First-principles data

[r2SCAN meta-GGA] rearranged form of amorphous HfO2 with F, then modified (added HF: 1.7 per nm²), recoil ejection of HfF5 from the surface, HfF5 kicked as a unit along the outward surface normal, shared ligands included, bound by 1 Hf-O and 4 F-Hf bonds, Hf 1.84 Å below the topmost atom, 1.19 nm² supercell, T = 0 K (remark: not checked against measurements; a learned potential made the glass): unrelaxed binding energy of HfF5 (cost of removal as a neutral unit, all atoms fixed) = 14.17 eV